Relaxed structures from a DFT study of the reaction O-SbBr2* + H2O → O-SbBr(OH)* + HBr (co-reactant's ligand exchange; following O-H* + SbBr3 → O-SbBr2* + HBr; the grafted Sb is bonded to one O of the surface) on α-cristobalite SiO2(101) with 4.9 single silanols per nm²

They can include metastable forms and reference structures, such as a clean host or a free molecule. Learned potentials proposed many of the starting structures, and made any amorphous part.

A slab (Br2H17O65SbSi32), relaxed in r2SCAN+rVV10 with the first 40 atoms held:
117
Lattice="12.8567 0 0 -2.0524 12.6918 0 0 0 25" pbc="T T F"
H 7.08 2.814 6
H 3.353 5.987 6
H -0.375 9.16 6
H 8.755 12.333 6
H 1.73 0.184 6.474
H 10.859 3.357 6.474
H 7.132 6.53 6.474
H 3.405 9.703 6.474
O 5.86 1.102 7.332
O 2.133 4.275 7.332
O 11.262 7.448 7.332
O 7.535 10.621 7.332
Si 6.589 2.542 7.355
Si 2.862 5.715 7.355
Si -0.866 8.888 7.355
Si 8.264 12.061 7.355
Si 2.254 0.294 7.843
O 9.266 0.518 7.774
Si 11.383 3.467 7.843
O 5.539 3.691 7.774
Si 7.656 6.64 7.843
O 1.812 6.864 7.774
Si 3.929 9.813 7.843
O 10.942 10.037 7.774
O 0 2.816 7.898
O 9.129 5.989 7.898
O 5.402 9.162 7.898
O 1.675 12.335 7.898
Si 5.232 0.017 8.345
O 2.383 1.84 8.29
Si 1.505 3.19 8.345
O 11.512 5.013 8.29
Si 10.634 6.363 8.345
O 7.785 8.186 8.29
Si 6.907 9.536 8.345
O 4.058 11.358 8.29
O 7.806 2.577 8.414
O 4.078 5.75 8.414
O 0.351 8.923 8.414
O 9.48 12.096 8.414
Si 9.105 1.719 8.846
Si 10.774 11.238 8.847
O 10.409 2.672 8.866
Si 5.381 4.894 8.851
O 6.681 5.851 8.863
Si 1.65 8.065 8.857
O 2.953 9.021 8.863
O -0.775 12.189 8.867
O 5.244 0.631 9.84
O 1.537 3.799 9.841
O 10.663 7.008 9.823
O 6.937 10.186 9.82
O 8.895 1.131 10.334
O 10.521 10.661 10.33
O 5.215 4.323 10.352
O 1.471 7.5 10.361
O 9.288 5.287 11.233
O 5.509 8.481 11.203
Si 4.615 0.38 11.306
O 0.12 2.124 11.291
Si 0.903 3.542 11.299
Si 10.027 6.727 11.275
Si 6.284 9.901 11.26
O 1.786 11.653 11.295
O -0.126 4.736 11.643
O 8.978 7.897 11.643
O 5.252 11.085 11.632
O 3.607 1.589 11.67
Si 9.432 1.308 11.849
Si 11.064 10.804 11.845
Si 5.732 4.527 11.875
Si 1.96 7.674 11.898
O -0.321 10.158 11.93
O 10.896 0.65 12.012
O 7.202 3.907 12.101
O 3.445 7.081 12.108
O 9.575 2.864 12.248
O 5.836 6.089 12.269
O 2.048 9.228 12.334
O -1.643 12.356 12.284
O 5.804 0.406 12.408
Si 12.425 1.039 12.356
O 2.068 3.554 12.424
Si 8.754 4.251 12.367
O 11.202 6.76 12.385
Si 4.989 7.46 12.356
O 7.444 9.911 12.384
Si 1.174 10.589 12.359
O 8.399 0.533 12.821
Si 3.425 2.75 12.788
O 4.691 3.743 12.828
Si -0.351 5.884 12.768
O 0.947 6.84 12.84
Si 8.757 9.048 12.763
O 10.038 10.029 12.819
Si 5.074 12.236 12.752
O -0.239 1.727 13.823
O 8.971 4.911 13.837
O 5.199 8.179 13.807
O 1.255 11.304 13.802
H 9.878 4.899 14.172
O -0.73 5.19 14.192
H 6.096 8.125 14.168
O 8.379 8.388 14.201
O 4.831 11.56 14.221
O 3.324 2.118 14.287
H 4.974 10.608 14.289
H -0.278 4.37 14.418
H 8.889 7.631 14.504
H -0.153 1.122 14.57
H 2.485 1.718 14.553
H 4.418 0.868 15.145
H 3.5 12.485 15.2
Br -0.577 9.021 15.349
O 4.771 0.127 15.677
Sb 1.167 10.886 15.702
Br 1.49 -0.001 16.266

A slab (Br2H17O65SbSi32), relaxed in r2SCAN+rVV10 with the first 40 atoms held:
117
Lattice="12.8567 0 0 -2.0524 12.6918 0 0 0 25" pbc="T T F"
H 7.08 2.814 6
H 3.353 5.987 6
H -0.375 9.16 6
H 8.755 12.333 6
H 1.73 0.184 6.474
H 10.859 3.357 6.474
H 7.132 6.53 6.474
H 3.405 9.703 6.474
O 5.86 1.102 7.332
O 2.133 4.275 7.332
O 11.262 7.448 7.332
O 7.535 10.621 7.332
Si 6.589 2.542 7.355
Si 2.862 5.715 7.355
Si -0.866 8.888 7.355
Si 8.264 12.061 7.355
Si 2.254 0.294 7.843
O 9.266 0.518 7.774
Si 11.383 3.467 7.843
O 5.539 3.691 7.774
Si 7.656 6.64 7.843
O 1.812 6.864 7.774
Si 3.929 9.813 7.843
O 10.942 10.037 7.774
O 0 2.816 7.898
O 9.129 5.989 7.898
O 5.402 9.162 7.898
O 1.675 12.335 7.898
Si 5.232 0.017 8.345
O 2.383 1.84 8.29
Si 1.505 3.19 8.345
O 11.512 5.013 8.29
Si 10.634 6.363 8.345
O 7.785 8.186 8.29
Si 6.907 9.536 8.345
O 4.058 11.358 8.29
O 7.806 2.577 8.414
O 4.078 5.75 8.414
O 0.351 8.923 8.414
O 9.48 12.096 8.414
Si 9.105 1.722 8.84
O 10.409 2.673 8.865
Si 5.38 4.891 8.851
O 6.678 5.852 8.863
Si 1.649 8.066 8.852
O 2.955 9.017 8.866
Si 10.777 11.236 8.852
O -0.774 12.19 8.866
O 5.245 0.63 9.843
O 1.553 3.823 9.827
O 10.672 7.014 9.82
O 6.919 10.164 9.834
O 8.888 1.135 10.325
O 5.217 4.294 10.342
O 1.439 7.499 10.35
O 10.557 10.658 10.343
O 0.152 2.115 11.231
O 9.254 5.319 11.215
Si 4.624 0.362 11.311
Si 0.927 3.537 11.284
Si 10.03 6.738 11.268
O 5.521 8.497 11.302
Si 6.303 9.913 11.3
O 1.819 11.619 11.28
O -0.123 4.713 11.635
O 9.004 7.925 11.639
O 3.602 1.547 11.699
O 5.289 11.113 11.68
Si 9.472 1.344 11.815
Si 5.731 4.486 11.866
Si 1.951 7.648 11.877
Si 11.096 10.818 11.863
O 10.922 0.663 11.955
O 3.431 7.023 12.035
O -0.293 10.166 11.995
O 7.21 3.878 12.089
O 9.622 2.902 12.199
O 5.841 6.056 12.237
Si 12.447 1.059 12.32
Si 8.755 4.26 12.342
O 2.071 9.196 12.335
O -1.62 12.374 12.275
O 5.814 0.379 12.415
O 2.089 3.548 12.403
O 11.201 6.736 12.383
Si 4.961 7.399 12.355
O 7.484 9.938 12.402
Si 1.224 10.575 12.371
O 8.445 0.6 12.819
Si 3.423 2.717 12.818
O 4.697 3.711 12.825
Si -0.35 5.856 12.758
O 0.941 6.824 12.83
Si 8.79 9.061 12.775
O 10.075 10.038 12.844
Si 5.125 12.299 12.763
O -0.268 1.783 13.77
O 8.974 4.911 13.818
O 1.363 11.31 13.801
O 5.037 7.999 13.873
H 9.882 4.886 14.152
O -0.719 5.165 14.186
O 8.425 8.378 14.205
O 3.307 2.133 14.317
H 5.918 8.095 14.256
O 5.004 11.673 14.28
H -0.298 4.321 14.384
H 8.856 7.549 14.431
H -0.021 1.203 14.507
H 2.57 1.556 14.551
H 5.763 11.847 14.843
H 3.527 8.966 14.869
H 4.01 10.431 14.922
O 3.384 9.8 15.343
Br 0.19 8.75 15.66
Sb 1.314 10.99 15.716
Br -0.948 12.383 15.924

A slab (Br2H17O65SbSi32), relaxed in r2SCAN+rVV10 with the first 40 atoms held:
117
Lattice="12.8567 0 0 -2.0524 12.6918 0 0 0 25" pbc="T T F"
H 7.08 2.814 6
H 3.353 5.987 6
H -0.375 9.16 6
H 8.755 12.333 6
H 1.73 0.184 6.474
H 10.859 3.357 6.474
H 7.132 6.53 6.474
H 3.405 9.703 6.474
O 5.86 1.102 7.332
O 2.133 4.275 7.332
O 11.262 7.448 7.332
O 7.535 10.621 7.332
Si 6.589 2.542 7.355
Si 2.862 5.715 7.355
Si -0.866 8.888 7.355
Si 8.264 12.061 7.355
Si 2.254 0.294 7.843
O 9.266 0.518 7.774
Si 11.383 3.467 7.843
O 5.539 3.691 7.774
Si 7.656 6.64 7.843
O 1.812 6.864 7.774
Si 3.929 9.813 7.843
O 10.942 10.037 7.774
O 0 2.816 7.898
O 9.129 5.989 7.898
O 5.402 9.162 7.898
O 1.675 12.335 7.898
Si 5.232 0.017 8.345
O 2.383 1.84 8.29
Si 1.505 3.19 8.345
O 11.512 5.013 8.29
Si 10.634 6.363 8.345
O 7.785 8.186 8.29
Si 6.907 9.536 8.345
O 4.058 11.358 8.29
O 7.806 2.577 8.414
O 4.078 5.75 8.414
O 0.351 8.923 8.414
O 9.48 12.096 8.414
Si 9.104 1.721 8.845
Si 5.38 4.889 8.846
O 10.409 2.673 8.863
O 6.677 5.852 8.863
Si 1.654 8.068 8.852
O 2.954 9.023 8.865
Si 10.774 11.238 8.851
O -0.774 12.186 8.868
O 5.237 0.637 9.837
O 1.545 3.816 9.832
O 10.686 7.017 9.817
O 6.905 10.174 9.829
O 8.891 1.146 10.333
O 5.208 4.266 10.323
O 10.524 10.667 10.342
O 1.499 7.51 10.366
O 9.26 5.315 11.195
Si 4.63 0.397 11.315
O 0.149 2.119 11.263
Si 0.922 3.542 11.291
Si 10.028 6.736 11.257
O 5.494 8.54 11.317
Si 6.287 9.956 11.301
O 1.792 11.662 11.296
O -0.122 4.729 11.634
O 8.994 7.922 11.609
O 3.602 1.587 11.686
O 5.288 11.156 11.686
Si 9.444 1.348 11.839
Si 5.733 4.485 11.838
Si 1.962 7.67 11.906
Si 11.055 10.816 11.862
O 10.902 0.671 11.977
O -0.324 10.174 11.957
O 7.21 3.88 12.067
O 5.849 6.065 12.144
O 9.622 2.912 12.211
O 3.448 7.109 12.193
Si 12.424 1.06 12.34
Si 8.752 4.266 12.328
O -1.656 12.364 12.304
O 5.811 0.418 12.408
O 2.084 3.572 12.41
O 11.192 6.743 12.382
Si 5.021 7.419 12.382
O 2.036 9.237 12.358
O 7.487 9.949 12.381
Si 1.167 10.621 12.359
O 8.413 0.632 12.838
Si 3.427 2.747 12.813
O 4.696 3.747 12.821
Si -0.357 5.869 12.758
O 0.929 6.849 12.832
Si 8.767 9.046 12.753
Si 5.104 12.309 12.828
O 10.064 10.008 12.851
O -0.268 1.785 13.791
O 8.952 4.957 13.792
O 1.278 11.31 13.816
O 5.288 7.939 13.91
H 2.943 9.389 13.915
H 9.845 4.897 14.16
O -0.715 5.181 14.189
H 6.217 8.069 14.158
O 8.372 8.315 14.157
O 3.319 2.16 14.312
H 8.755 7.447 14.325
O 5.008 11.707 14.313
H -0.291 4.34 14.388
H -0.15 1.199 14.549
H 4.39 10.973 14.487
H 2.55 1.636 14.561
O 3.31 9.593 14.795
H 3.986 8.901 14.919
Br -0.108 8.844 15.606
Sb 1.216 10.967 15.729
Br -0.809 12.539 16.101

A slab (Br2H17O65SbSi32), relaxed in r2SCAN+rVV10 with the first 40 atoms held:
117
Lattice="12.8567 0 0 -2.0524 12.6918 0 0 0 25" pbc="T T F"
H 7.08 2.814 6
H 3.353 5.987 6
H -0.375 9.16 6
H 8.755 12.333 6
H 1.73 0.184 6.474
H 10.859 3.357 6.474
H 7.132 6.53 6.474
H 3.405 9.703 6.474
O 5.86 1.102 7.332
O 2.133 4.275 7.332
O 11.262 7.448 7.332
O 7.535 10.621 7.332
Si 6.589 2.542 7.355
Si 2.862 5.715 7.355
Si -0.866 8.888 7.355
Si 8.264 12.061 7.355
Si 2.254 0.294 7.843
O 9.266 0.518 7.774
Si 11.383 3.467 7.843
O 5.539 3.691 7.774
Si 7.656 6.64 7.843
O 1.812 6.864 7.774
Si 3.929 9.813 7.843
O 10.942 10.037 7.774
O 0 2.816 7.898
O 9.129 5.989 7.898
O 5.402 9.162 7.898
O 1.675 12.335 7.898
Si 5.232 0.017 8.345
O 2.383 1.84 8.29
Si 1.505 3.19 8.345
O 11.512 5.013 8.29
Si 10.634 6.363 8.345
O 7.785 8.186 8.29
Si 6.907 9.536 8.345
O 4.058 11.358 8.29
O 7.806 2.577 8.414
O 4.078 5.75 8.414
O 0.351 8.923 8.414
O 9.48 12.096 8.414
Si 1.644 8.064 8.849
Si 10.779 11.237 8.846
Si 9.107 1.72 8.85
O 10.409 2.675 8.864
Si 5.379 4.893 8.853
O 6.68 5.851 8.863
O 2.954 9.013 8.865
O -0.776 12.194 8.866
O 5.274 0.661 9.825
O 1.53 3.808 9.836
O 10.667 7.027 9.815
O 6.914 10.14 9.844
O 5.215 4.308 10.349
O 1.388 7.488 10.332
O 10.572 10.645 10.333
O 8.936 1.146 10.351
O 9.294 5.313 11.219
O 1.851 11.648 11.244
Si 4.639 0.395 11.282
O 0.126 2.163 11.331
Si 0.915 3.574 11.304
Si 10.045 6.744 11.269
Si 6.325 9.93 11.331
O 5.55 8.523 11.427
O 3.602 1.579 11.645
O -0.101 4.774 11.657
O 8.998 7.912 11.663
O 5.331 11.149 11.688
Si 1.98 7.652 11.83
Si -1.705 10.815 11.834
Si 9.469 1.347 11.867
Si 5.737 4.512 11.871
O 3.436 6.967 11.872
O -0.234 10.178 11.954
O 10.927 0.682 12.071
O 7.22 3.906 12.075
O 2.145 9.208 12.233
O -1.591 12.375 12.238
O 9.615 2.909 12.251
O 5.825 6.068 12.276
Si 1.291 10.574 12.328
O 5.805 0.431 12.407
Si 12.47 1.047 12.38
O 2.102 3.593 12.403
Si 8.761 4.277 12.351
O 11.218 6.781 12.379
Si 4.904 7.395 12.405
O 7.546 9.983 12.4
O 8.419 0.609 12.848
Si 3.429 2.739 12.767
O 4.724 3.692 12.827
Si -0.324 5.929 12.771
O 0.969 6.892 12.844
Si 8.842 9.088 12.759
O 10.143 10.036 12.83
Si 5.095 12.306 12.796
O 8.955 4.972 13.815
O 1.384 11.229 13.789
O -0.126 1.669 13.869
O 4.75 7.873 13.924
O 3.248 2.072 14.243
H 9.851 4.933 14.176
O -0.707 5.271 14.211
O 8.559 8.448 14.241
H 8.663 7.493 14.33
O 4.779 11.692 14.263
H 5.312 8.519 14.386
H 2.342 1.894 14.524
H -0.015 1.034 14.587
H -0.144 4.573 14.555
H 5.377 11.025 14.654
H 7.179 9.281 15.103
O 6.297 9.645 15.321
Sb 2.136 12.12 15.332
H 6.143 9.484 16.257
Br -0.237 12.491 16.302
Br 2.66 9.992 16.596

A slab (BrH16O65SbSi32), relaxed in r2SCAN+rVV10 with the first 40 atoms held:
115
Lattice="12.8567 0 0 -2.0524 12.6918 0 0 0 25" pbc="T T F"
H 7.08 2.814 6
H 3.353 5.987 6
H -0.375 9.16 6
H 8.755 12.333 6
H 1.73 0.184 6.474
H 10.859 3.357 6.474
H 7.132 6.53 6.474
H 3.405 9.703 6.474
O 5.86 1.102 7.332
O 2.133 4.275 7.332
O 11.262 7.448 7.332
O 7.535 10.621 7.332
Si 6.589 2.542 7.355
Si 2.862 5.715 7.355
Si -0.866 8.888 7.355
Si 8.264 12.061 7.355
Si 2.254 0.294 7.843
O 9.266 0.518 7.774
Si 11.383 3.467 7.843
O 5.539 3.691 7.774
Si 7.656 6.64 7.843
O 1.812 6.864 7.774
Si 3.929 9.813 7.843
O 10.942 10.037 7.774
O 0 2.816 7.898
O 9.129 5.989 7.898
O 5.402 9.162 7.898
O 1.675 12.335 7.898
Si 5.232 0.017 8.345
O 2.383 1.84 8.29
Si 1.505 3.19 8.345
O 11.512 5.013 8.29
Si 10.634 6.363 8.345
O 7.785 8.186 8.29
Si 6.907 9.536 8.345
O 4.058 11.358 8.29
O 7.806 2.577 8.414
O 4.078 5.75 8.414
O 0.351 8.923 8.414
O 9.48 12.096 8.414
Si 10.775 11.237 8.849
Si 9.108 1.72 8.852
O 10.408 2.677 8.864
Si 5.378 4.892 8.854
O 6.68 5.848 8.863
Si 1.65 8.065 8.854
O 2.953 9.02 8.864
O -0.774 12.187 8.866
O 5.239 0.649 9.834
O 1.527 3.828 9.823
O 10.666 7.007 9.822
O 6.936 10.174 9.826
O 10.524 10.656 10.334
O 8.936 1.147 10.353
O 5.196 4.322 10.355
O 1.465 7.498 10.357
O 9.232 5.314 11.218
O 5.493 8.494 11.234
Si 4.588 0.402 11.291
O 0.124 2.13 11.256
Si 0.88 3.563 11.273
Si 10.002 6.739 11.26
Si 6.279 9.908 11.268
O 1.765 11.668 11.252
O -0.159 4.755 11.611
O 8.966 7.928 11.603
O 5.257 11.108 11.621
O 3.585 1.604 11.672
Si 9.432 1.348 11.883
Si 5.682 4.52 11.889
Si 1.938 7.687 11.895
Si 11.056 10.824 11.851
O -0.33 10.173 11.969
O 10.901 0.737 12.128
O 7.16 3.915 12.119
O 3.418 7.09 12.132
O 9.536 2.91 12.276
O 5.797 6.086 12.275
O 2.041 9.246 12.313
Si 1.178 10.614 12.339
O -1.65 12.379 12.257
O 5.775 0.41 12.399
Si 12.457 1.082 12.386
O 2.048 3.614 12.385
Si 8.705 4.29 12.366
O 11.161 6.759 12.389
Si 4.964 7.462 12.375
O 7.438 9.928 12.396
Si -0.38 5.888 12.749
Si 5.054 12.258 12.736
O 8.376 0.558 12.823
Si 3.356 2.754 12.803
O 4.648 3.733 12.845
O 0.897 6.879 12.835
Si 8.753 9.052 12.751
O 10.034 10.035 12.83
O 8.925 4.994 13.822
O 5.186 8.16 13.835
O 1.261 11.325 13.778
O -0.172 1.744 13.855
H 0.717 1.66 14.229
O 2.985 2.138 14.243
H 9.826 4.941 14.172
O -0.737 5.186 14.174
H 6.084 8.093 14.186
O 8.402 8.33 14.168
O 4.769 11.571 14.2
H 8.749 7.442 14.307
H 5.167 10.705 14.346
H -0.313 4.345 14.377
H 3.607 1.552 14.724
H 5.571 0.444 15.294
O 4.643 0.414 15.562
Sb 1.999 11.226 15.57
Br -0.168 11.861 16.647

A slab (BrH16O65SbSi32), relaxed in r2SCAN+rVV10 with the first 40 atoms held:
115
Lattice="12.8567 0 0 -2.0524 12.6918 0 0 0 25" pbc="T T F"
H 7.08 2.814 6
H 3.353 5.987 6
H -0.375 9.16 6
H 8.755 12.333 6
H 1.73 0.184 6.474
H 10.859 3.357 6.474
H 7.132 6.53 6.474
H 3.405 9.703 6.474
O 5.86 1.102 7.332
O 2.133 4.275 7.332
O 11.262 7.448 7.332
O 7.535 10.621 7.332
Si 6.589 2.542 7.355
Si 2.862 5.715 7.355
Si -0.866 8.888 7.355
Si 8.264 12.061 7.355
Si 2.254 0.294 7.843
O 9.266 0.518 7.774
Si 11.383 3.467 7.843
O 5.539 3.691 7.774
Si 7.656 6.64 7.843
O 1.812 6.864 7.774
Si 3.929 9.813 7.843
O 10.942 10.037 7.774
O 0 2.816 7.898
O 9.129 5.989 7.898
O 5.402 9.162 7.898
O 1.675 12.335 7.898
Si 5.232 0.017 8.345
O 2.383 1.84 8.29
Si 1.505 3.19 8.345
O 11.512 5.013 8.29
Si 10.634 6.363 8.345
O 7.785 8.186 8.29
Si 6.907 9.536 8.345
O 4.058 11.358 8.29
O 7.806 2.577 8.414
O 4.078 5.75 8.414
O 0.351 8.923 8.414
O 9.48 12.096 8.414
Si 10.773 11.236 8.847
Si 9.107 1.718 8.855
O 10.408 2.675 8.864
Si 5.38 4.895 8.85
O 6.682 5.849 8.863
Si 1.65 8.066 8.857
O 2.953 9.021 8.863
O -0.776 12.188 8.867
O 5.25 0.641 9.836
O 1.519 3.802 9.838
O 10.673 7.012 9.819
O 6.935 10.187 9.818
O 10.511 10.642 10.323
O 8.927 1.15 10.356
O 5.203 4.33 10.354
O 1.468 7.507 10.363
O 9.271 5.3 11.216
O 5.487 8.512 11.217
Si 4.606 0.397 11.294
O 0.087 2.154 11.322
Si 0.873 3.567 11.293
Si 10.012 6.74 11.258
Si 6.275 9.928 11.261
O 1.746 11.687 11.272
O -0.139 4.779 11.628
O 8.958 7.913 11.599
O 5.256 11.125 11.617
O 3.61 1.622 11.651
Si 11.051 10.798 11.838
Si 9.418 1.335 11.891
Si 5.709 4.552 11.877
Si 1.946 7.714 11.901
O -0.334 10.154 11.938
O 10.885 0.706 12.12
O 7.18 3.938 12.11
O 3.422 7.107 12.132
O -1.66 12.355 12.244
O 9.545 2.898 12.287
O 5.81 6.115 12.264
O 2.048 9.274 12.307
O 5.767 0.398 12.421
Si 12.438 1.05 12.402
O 2.054 3.607 12.402
Si 8.73 4.287 12.366
O 11.17 6.781 12.387
Si 4.968 7.489 12.367
O 7.442 9.929 12.38
Si 1.157 10.623 12.352
Si 8.743 9.041 12.743
O 8.357 0.566 12.836
Si 3.399 2.782 12.757
O 4.671 3.766 12.834
Si -0.369 5.92 12.757
O 0.908 6.904 12.844
O 10.034 10.015 12.826
Si 5.049 12.24 12.778
O 8.943 5 13.818
O 5.185 8.196 13.82
O 1.169 11.293 13.805
O -0.12 1.657 13.883
O 3.194 2.108 14.235
H 9.843 4.96 14.171
O -0.737 5.218 14.182
H 6.087 8.167 14.169
O 8.385 8.322 14.159
O 4.812 11.53 14.217
H 8.715 7.426 14.293
H 4.909 10.571 14.257
H -0.298 4.391 14.402
H 0.371 1.07 14.49
H 2.29 2.126 14.572
Sb 1.518 12.305 15.414
O 1.685 0.272 15.556
H -0.854 12.361 16.132
Br 0.992 10.371 16.977

A slab (BrH16O65SbSi32), relaxed in r2SCAN+rVV10 with the first 40 atoms held:
115
Lattice="12.8567 0 0 -2.0524 12.6918 0 0 0 25" pbc="T T F"
H 7.08 2.814 6
H 3.353 5.987 6
H -0.375 9.16 6
H 8.755 12.333 6
H 1.73 0.184 6.474
H 10.859 3.357 6.474
H 7.132 6.53 6.474
H 3.405 9.703 6.474
O 5.86 1.102 7.332
O 2.133 4.275 7.332
O 11.262 7.448 7.332
O 7.535 10.621 7.332
Si 6.589 2.542 7.355
Si 2.862 5.715 7.355
Si -0.866 8.888 7.355
Si 8.264 12.061 7.355
Si 2.254 0.294 7.843
O 9.266 0.518 7.774
Si 11.383 3.467 7.843
O 5.539 3.691 7.774
Si 7.656 6.64 7.843
O 1.812 6.864 7.774
Si 3.929 9.813 7.843
O 10.942 10.037 7.774
O 0 2.816 7.898
O 9.129 5.989 7.898
O 5.402 9.162 7.898
O 1.675 12.335 7.898
Si 5.232 0.017 8.345
O 2.383 1.84 8.29
Si 1.505 3.19 8.345
O 11.512 5.013 8.29
Si 10.634 6.363 8.345
O 7.785 8.186 8.29
Si 6.907 9.536 8.345
O 4.058 11.358 8.29
O 7.806 2.577 8.414
O 4.078 5.75 8.414
O 0.351 8.923 8.414
O 9.48 12.096 8.414
Si 9.105 1.72 8.847
Si 1.646 8.064 8.848
Si 10.778 11.238 8.847
O 10.41 2.671 8.866
Si 5.378 4.894 8.857
O 6.683 5.846 8.863
O 2.952 9.016 8.865
O -0.776 12.194 8.865
O 5.259 0.645 9.836
O 1.538 3.81 9.833
O 10.65 7.006 9.826
O 6.963 10.158 9.83
O 8.9 1.135 10.338
O 1.417 7.475 10.334
O 10.566 10.661 10.338
O 5.193 4.349 10.367
O 5.526 8.463 11.23
O 1.763 11.671 11.239
Si 4.612 0.387 11.292
O 0.116 2.164 11.306
Si 0.912 3.575 11.295
O 9.288 5.304 11.27
Si 10.023 6.747 11.288
Si 6.313 9.875 11.274
O -0.102 4.781 11.637
O 5.289 11.084 11.599
O 3.62 1.603 11.666
O 8.985 7.926 11.658
Si 1.95 7.671 11.846
Si 9.416 1.32 11.858
Si 5.708 4.542 11.894
Si 11.093 10.837 11.856
O 10.886 0.671 12.045
O 3.416 7.022 12.003
O -0.296 10.193 12.015
O 7.18 3.913 12.079
O 2.096 9.234 12.225
O 9.546 2.873 12.266
O 5.807 6.097 12.325
Si 1.234 10.597 12.336
O -1.633 12.401 12.261
O 5.785 0.353 12.414
Si 12.418 1.069 12.352
O 2.079 3.579 12.41
Si 8.722 4.263 12.382
O 11.209 6.781 12.386
Si 4.932 7.456 12.361
O 7.455 9.891 12.418
Si 5.075 12.212 12.731
O 8.387 0.527 12.824
Si 3.418 2.749 12.8
Si -0.341 5.918 12.767
Si 8.802 9.067 12.802
O 10.056 10.085 12.831
O 4.687 3.738 12.854
O 0.936 6.909 12.852
O -0.238 1.753 13.831
O 5.079 8.179 13.801
O 1.397 11.267 13.791
O 8.867 4.903 13.865
H 9.759 5.075 14.19
O -0.68 5.217 14.196
O 4.823 11.468 14.174
O 3.238 2.103 14.278
O 8.698 8.441 14.286
H 4.301 8.519 14.288
H 5.31 10.644 14.304
H -0.271 4.363 14.367
H 8.071 7.729 14.433
H 2.363 1.742 14.451
H 12.248 1.274 14.577
O 3.1 9.376 15.27
Sb 2.374 11.213 15.471
H 2.455 8.745 15.615
Br 0.365 10.34 16.771

A slab (BrH16O65SbSi32), relaxed in r2SCAN+rVV10 with the first 40 atoms held:
115
Lattice="12.8567 0 0 -2.0524 12.6918 0 0 0 25" pbc="T T F"
H 7.08 2.814 6
H 3.353 5.987 6
H -0.375 9.16 6
H 8.755 12.333 6
H 1.73 0.184 6.474
H 10.859 3.357 6.474
H 7.132 6.53 6.474
H 3.405 9.703 6.474
O 5.86 1.102 7.332
O 2.133 4.275 7.332
O 11.262 7.448 7.332
O 7.535 10.621 7.332
Si 6.589 2.542 7.355
Si 2.862 5.715 7.355
Si -0.866 8.888 7.355
Si 8.264 12.061 7.355
Si 2.254 0.294 7.843
O 9.266 0.518 7.774
Si 11.383 3.467 7.843
O 5.539 3.691 7.774
Si 7.656 6.64 7.843
O 1.812 6.864 7.774
Si 3.929 9.813 7.843
O 10.942 10.037 7.774
O 0 2.816 7.898
O 9.129 5.989 7.898
O 5.402 9.162 7.898
O 1.675 12.335 7.898
Si 5.232 0.017 8.345
O 2.383 1.84 8.29
Si 1.505 3.19 8.345
O 11.512 5.013 8.29
Si 10.634 6.363 8.345
O 7.785 8.186 8.29
Si 6.907 9.536 8.345
O 4.058 11.358 8.29
O 7.806 2.577 8.414
O 4.078 5.75 8.414
O 0.351 8.923 8.414
O 9.48 12.096 8.414
Si 9.109 1.721 8.848
Si 10.775 11.237 8.848
O 10.407 2.679 8.864
Si 5.377 4.891 8.853
O 6.679 5.848 8.863
Si 1.65 8.065 8.854
O 2.953 9.021 8.864
O -0.774 12.187 8.866
O 5.243 0.651 9.834
O 1.528 3.833 9.822
O 10.663 7.008 9.823
O 6.924 10.17 9.83
O 8.945 1.137 10.345
O 5.198 4.302 10.347
O 10.527 10.653 10.331
O 1.467 7.496 10.356
O 9.223 5.333 11.228
Si 4.593 0.404 11.291
O 0.137 2.139 11.26
Si 0.891 3.572 11.276
Si 10.004 6.75 11.266
O 5.499 8.506 11.273
Si 6.283 9.919 11.284
O 1.78 11.666 11.254
O -0.149 4.762 11.618
O 8.98 7.948 11.617
O 5.271 11.125 11.648
O 3.585 1.601 11.671
Si 11.077 10.827 11.841
Si 9.46 1.355 11.865
Si 5.696 4.504 11.876
Si 1.954 7.682 11.89
O -0.314 10.164 11.95
O 10.922 0.731 12.116
O 7.173 3.891 12.102
O 3.428 7.072 12.12
O 9.571 2.92 12.236
O 5.816 6.071 12.241
O -1.619 12.382 12.236
O 2.062 9.242 12.305
Si 1.192 10.605 12.333
O 5.779 0.421 12.402
Si 12.478 1.079 12.381
O 2.061 3.622 12.385
Si 8.713 4.282 12.358
O 11.166 6.762 12.393
Si 4.974 7.44 12.384
O 7.454 9.951 12.402
Si 5.071 12.295 12.742
O 8.4 0.586 12.818
Si 3.365 2.755 12.801
O 4.665 3.723 12.842
Si -0.37 5.898 12.752
O 0.907 6.887 12.836
Si 8.77 9.078 12.758
O 10.056 10.054 12.834
O 8.924 4.949 13.83
O 1.258 11.308 13.777
O -0.158 1.719 13.858
O 5.177 8.076 13.868
H 0.733 1.642 14.229
O 2.992 2.139 14.242
H 9.822 4.893 14.182
O -0.726 5.208 14.184
H 6.079 8.043 14.212
O 8.413 8.381 14.186
O 4.784 11.672 14.235
H -0.253 4.404 14.424
H 8.848 7.55 14.399
H 5.417 11.025 14.561
H 3.612 1.548 14.72
H 5.561 0.407 15.242
O 4.645 0.399 15.552
Sb 1.985 11.217 15.574
Br -0.182 11.877 16.638
